Simulation summary

[r2SCAN meta-GGA] (110) Au₄BiPd₅ surface (space group P4/mmm), 9.5 Å thick film: surface energy γ = 1.0 J/m²
[DFT (PBEsol)] (010) Pt₅Rh₆Ta surface (space group Cmmm), 11.6 Å thick film: surface energy γ = 2.4 J/m²
[DFT (PBEsol)] (010) ordered AlP₀.₈As₀.₂ surface (space group Cm), 3.9 Å thick film: surface energy γ = 0.8 J/m²
[r2SCAN+SOC] (110) As₂Ca₂Cd surface (space group Cmc2₁), 12.4 Å thick film (remark: doubtful: it includes the strain energy of another functional's geometry): surface energy γ = 1.0 J/m²
[HSE12s] Mo2PtC (space group P-3m1), (10-10) surface, 5.0 Å film (remark: doubtful: it includes the strain energy of another functional's geometry): surface energy γ = 2.3 J/m²
[r2SCAN meta-GGA] (11-20) Cr₂O₆Y surface (space group P-31m), 9.8 Å thick film (remark: doubtful): surface energy γ = 0.4 J/m²
[SG4] (110) Al₃RhRu₃Ti surface (space group P4mm), 10.6 Å thick film (remark: doubtful: it includes the strain energy of another functional's geometry): surface energy γ = 2.6 J/m²
[rSCAN] Cs2MoO2S2 (space group C2/c), (001) surface, 13.1 Å film (remark: doubtful: it includes the strain energy of another functional's geometry): surface energy γ = 0.1 J/m²
[r2SCAN meta-GGA] (100) RuVW surface (space group P4/nmm), 4.5 Å thick film (remark: doubtful): surface energy γ = 3.3 J/m²
[r2SCAN+D3(BJ)-ATM] (11-20) CdMg₂Se₄Zn surface (space group P3m1), 6.3 Å thick film (remark: doubtful: it includes the strain energy of another functional's geometry): surface energy γ = 0.5 J/m²
[r2SCAN+D3(BJ)-ATM] (110) double perovskite CaF₆He₂Zr surface, 12.1 Å thick film: surface energy γ = 0.6 J/m²
[HSEsol] (10-10) HfPo surface (space group P6₃/mmc), 6.4 Å thick film (remark: doubtful: it includes the strain energy of another functional's geometry): surface energy γ = 0.2 J/m²
[EAM (force field)] Cu2Al (space group I41/amd), (001) surface, 11.1 Å film: surface energy γ = 1.4 J/m²
[DFT-LDA] (110) Fe₃Ni₂Pt surface (space group P4/mmm), 3.6 Å thick film (remark: doubtful: it includes the strain energy of another functional's geometry): surface energy γ = 3.1 J/m²
[r2SCAN meta-GGA] FeB4 (space group P63/mmc), (10-10) surface, 7.4 Å film: surface energy γ = 2.2 J/m²
[WC] MgHgTe2 (space group Pmn21), (100) surface, 9.2 Å film (remark: doubtful: it includes the strain energy of another functional's geometry): surface energy γ = 0.3 J/m²
[r2SCAN+SOC] (010) C₂Hf₃N₃Ti₂ surface (space group Imm2), 8.9 Å thick film (remark: doubtful: it includes the strain energy of another functional's geometry): surface energy γ = 1.6 J/m²
[WC] (100) Ba₃Ga₂Pd₂ surface (space group Immm), 6.5 Å thick film (remark: doubtful: it includes the strain energy of another functional's geometry): surface energy γ = 0.8 J/m²
[PET-MAD-S 1.6 (machine-learned potential)] (101) HfPd₄Zn₅ surface (space group P4/mmm), 12.1 Å thick film: surface energy γ = 1.7 J/m²
[MACE-MPA-0 (machine-learned potential)] (110) rutile-type O₂Si surface, 8.9 Å thick film: surface energy γ = 1.1 J/m² [experiment: O2Si (amorphous): mean surface energy 0.27 J/m² (surface enthalpy)]
[HSE06 hybrid DFT] TaIr2 (space group I41/amd), (101) surface, 7.7 Å film (remark: doubtful: it includes the strain energy of another functional's geometry): surface energy γ = 3.5 J/m²
[GAM] (100) CoGe₂IrLa surface (space group I-4m2), 4.1 Å thick film (remark: doubtful: it includes the strain energy of another functional's geometry): surface energy γ = 1.1 J/m²
[TM] (100) ordered PbSe₀.₅Te₀.₅ surface (space group Pmn2₁), 4.5 Å thick film (remark: doubtful: it includes the strain energy of another functional's geometry): surface energy γ = 0.3 J/m²
[SevenNet-l3i5 (machine-learned potential)] (010) Al₄GaP₂Sb₃ surface (space group Cm), 6.2 Å thick film: surface energy γ = 0.6 J/m²
[GAM] (10-10) Ga₃N₂P surface (space group P31m), 5.1 Å thick film (remark: doubtful: it includes the strain energy of another functional's geometry): surface energy γ = 0.7 J/m²
[r2SCAN+D3(BJ)] (100) CuSeY₂ surface (space group Cmcm), 15.4 Å thick film: surface energy γ = 1.5 J/m²
[DFT (PBEsol)] CrRu2Zn (space group P4/mmm), (110) surface, 6.1 Å film: surface energy γ = 2.5 J/m²
[r2SCAN+rVV10] (110) RhRuZr₄ surface (space group P4/mmm), 6.9 Å thick film: surface energy γ = 2.1 J/m²
[WC] (010) GeSe₂Te₃Y₆ surface (space group C2/m), 6.2 Å thick film (remark: doubtful: it includes the strain energy of another functional's geometry): surface energy γ = 0.9 J/m²
[WC] (100) RhSnSr surface (space group P4/nmm), 6.7 Å thick film (remark: doubtful: it includes the strain energy of another functional's geometry): surface energy γ = 0.8 J/m²
[DFT (PBEsol)] Sc4SnC2Se (space group P-6m2), (11-20) surface, 3.4 Å film: surface energy γ = 1.3 J/m²
[HISS] (110) AuPdSc₂ surface (space group P4/mmm), 9.4 Å thick film (remark: doubtful: it includes the strain energy of another functional's geometry): surface energy γ = 1.2 J/m²